{"compound": "4H-silicon carbide", "system": "Rh_{Si} center, at the h site of Si, total magnetic moment 0 μ_B for q = +1 and 1 μ_B for q = 0", "method": "HSE06 + one-dimensional multiphonon theory", "remark": "other routes probably dominate; such values missed their lab check badly, and real capture can be far faster", "direct multiphonon hole capture cross-section at 300 K, charge state 0 [cm²]": 4.2e-24, "direct multiphonon hole capture cross-section at 150 K, charge state 0 [cm²]": 3.3e-24, "direct multiphonon hole capture cross-section at 450 K, charge state 0 [cm²]": 8.9e-24, "hole trapping coefficient at 300 K via direct multiphonon emission, trap charge state 0 prior to capture [cm³/s]": 3.8e-17, "activation energy of the hole capture cross section near 300 K for charge state 0 [eV]": 0.03}